| Formula | Space group | System | Theory | Remark | Result |
|---|---|---|---|---|---|
| Co5Pt4 | I4/mmm, no. 139 | - | GGA-PBEsol | - | density of electronic states g(E) within roughly 0.2 eV on either side of the Fermi level 1.076 states/eV per atom; spin polarisation near the Fermi level -51.63 %; G_Hill 112.9 GPa; E_Hill 294.0 GPa; elastic modulus C11 421.0 GPa; elastic modulus C12 133.9 GPa |
| Ti3AlO | Cmcm, no. 63 | - | HSE | - | density of electronic states g(E) within roughly 0.2 eV on either side of the Fermi level 0.394 states/eV per atom |
| BaPd4B | Pnma, no. 62 | (001) surface, 6.0 Å film | HSE | - | density of electronic states g(E) within roughly 0.2 eV on either side of the Fermi level 0.254 states/eV per atom |
| LaScIn | P4/nmm, no. 129 | (001) surface, 7.8 Å film | GGA-PBEsol | doubtful | density of electronic states g(E) within roughly 0.2 eV on either side of the Fermi level 1.395 states/eV per atom |
| MoCr | - | slab model of the (110) surface, about 10 Å thick, with Ti for the outermost Cr | WC | - | density of electronic states g(E) within roughly 0.2 eV on either side of the Fermi level 0.789 states/eV per atom |
| RuNi3Cu2 | P3m1, no. 156 | (11-20) surface, 7.6 Å film | BEEF-vdW | - | density of electronic states g(E) within roughly 0.2 eV on either side of the Fermi level 1.277 states/eV per atom; spin polarisation near the Fermi level -45.44 %; maximum site-projected spin moment 0.724 μ_B |
| Ru2RhAl3 | P4/mmm, no. 123 | (110) surface, 4.2 Å film | HSE | - | density of electronic states g(E) within roughly 0.2 eV on either side of the Fermi level 0.426 states/eV per atom |
| Co3Si | Cmcm | (110) surface, 14.2 Å film | GGA-PBEsol | - | density of electronic states g(E) within roughly 0.2 eV on either side of the Fermi level 0.755 states/eV per atom; spin polarisation near the Fermi level -30.02 %; maximum site-projected spin moment 1.579 μ_B |
| CaAu3Zn3 | P63/m | (0001) surface, 4.2 Å film | r²SCAN | doubtful | density of electronic states g(E) within roughly 0.2 eV on either side of the Fermi level 0.219 states/eV per atom |
| MnN | I4/m, no. 87 | (110) surface, 15.8 Å film | HSE | - | density of electronic states g(E) within roughly 0.2 eV on either side of the Fermi level 0.247 states/eV per atom |
| Pt2Ni2Cu5Al | C2, no. 5 | (100) surface, 6.3 Å film | r²SCAN+rVV10 | - | density of electronic states g(E) within roughly 0.2 eV on either side of the Fermi level 0.554 states/eV per atom |
| MnPtCuAl | - | slab model of the (110) surface, about 11 Å thick, with In for the outermost Al | HISS | - | density of electronic states g(E) within roughly 0.2 eV on either side of the Fermi level 0.306 states/eV per atom; spin polarisation near the Fermi level -15.80 %; maximum site-projected spin moment 4.439 μ_B |
| Ta2Rh3 | Fdd2, no. 43 | (010) surface, 6.6 Å film | LDA | - | density of electronic states g(E) within roughly 0.2 eV on either side of the Fermi level 0.970 states/eV per atom |
| Ni2CuAl5 | R3m, no. 160 | (11-20) surface, 6.9 Å film | OFR2 | - | density of electronic states g(E) within roughly 0.2 eV on either side of the Fermi level 0.560 states/eV per atom |
| ScVSb | Pnma, no. 62 | (001) surface, 12.6 Å film | optB88-vdW | - | density of electronic states g(E) within roughly 0.2 eV on either side of the Fermi level 0.862 states/eV per atom |
| Ti2NbRh3 | P4/mmm, no. 123 | (110) surface, 8.2 Å film | GGA-PBEsol | - | density of electronic states g(E) within roughly 0.2 eV on either side of the Fermi level 0.923 states/eV per atom |
| Sr2In3Bi2 | C2/m, no. 12 | (110) surface, 14.2 Å film | r²SCAN | doubtful: this method may have relaxed the cell to another structure than the given one | density of electronic states g(E) within roughly 0.2 eV on either side of the Fermi level 0.285 states/eV per atom |
| V | Im-3m, no. 229 | (001) surface, 8.9 Å film | r²SCAN+rVV10 | doubtful: a missing or small moment may come from starting with too little spin, or none | density of electronic states g(E) within roughly 0.2 eV on either side of the Fermi level 0.915 states/eV per atom |
| MgPd6Ga8 | - | slab model of the (10-11) surface, about 12 Å thick (on the ordered crystal's own axes), with Sn for the outermost Ga | GGA-PBEsol | - | density of electronic states g(E) within roughly 0.2 eV on either side of the Fermi level 0.351 states/eV per atom |
| SrTiNiAs2 | I-4m2 | (100) surface, 7.9 Å film | GGA-PBEsol | - | density of electronic states g(E) within roughly 0.2 eV on either side of the Fermi level 0.711 states/eV per atom |
| CaAg2Sn | Pmmn, no. 59 | (001) surface, 10.6 Å film | HSE | - | density of electronic states g(E) within roughly 0.2 eV on either side of the Fermi level 0.176 states/eV per atom |
| NbRuGe | P-6m2, no. 187 | (11-20) surface, 4.2 Å film | HSE | doubtful | density of electronic states g(E) within roughly 0.2 eV on either side of the Fermi level 0.660 states/eV per atom |
| Hf5VRu4 | P4/mmm | (110) surface, 6.8 Å film | HSE | - | density of electronic states g(E) within roughly 0.2 eV on either side of the Fermi level 0.479 states/eV per atom; spin polarisation near the Fermi level -7.64 %; maximum site-projected spin moment 2.821 μ_B |
| Nb3Te2 | I4/mmm, no. 139 | 2D sheet, 2 layers | HSE06+D3(BJ) | - | density of electronic states g(E) within roughly 0.2 eV on either side of the Fermi level 0.343 states/eV per atom |
| V2MnPd8 | - | (100) film, about 13 Å thick (on the ordered crystal's own axes) | r²SCAN | - | density of electronic states g(E) within roughly 0.2 eV on either side of the Fermi level 0.690 states/eV per atom; spin polarisation near the Fermi level 42.28 %; maximum site-projected spin moment 4.310 μ_B |
| SbVS4 | C2/m, no. 12 | 2D sheet, 1 layer | rVV10 | - | density of electronic states g(E) within roughly 0.2 eV on either side of the Fermi level 0.337 states/eV per atom; maximum site-projected spin moment 0.000 μ_B |
| NiSe2 | P-3m1 | sheet, 5 layers | r²SCAN+D3(BJ) | - | density of electronic states g(E) within roughly 0.2 eV on either side of the Fermi level 0.418 states/eV per atom |
| ScHfZnIn | P4mm, no. 99 | (110) surface, 8.9 Å film | GGA-PBEsol | - | density of electronic states g(E) within roughly 0.2 eV on either side of the Fermi level 0.960 states/eV per atom |
| VCr8 | I4/mmm, no. 139 | (100) surface, 8.5 Å film | HSE | doubtful: a missing or small moment may come from starting with too little spin, or none | density of electronic states g(E) within roughly 0.2 eV on either side of the Fermi level 0.569 states/eV per atom |
| CoGa3 | P42/mnm | (100) surface, 12.4 Å film | MS2 | - | density of electronic states g(E) within roughly 0.2 eV on either side of the Fermi level 0.509 states/eV per atom |
| PtAu3 | Pmmm | (110) surface, 7.0 Å film | r²SCAN+SOC | doubtful | density of electronic states g(E) within roughly 0.2 eV on either side of the Fermi level 0.402 states/eV per atom |
| TiNbAl6 | C2/m, no. 12 | (010) surface, 3.8 Å film | GGA-PBEsol | - | density of electronic states g(E) within roughly 0.2 eV on either side of the Fermi level 0.955 states/eV per atom |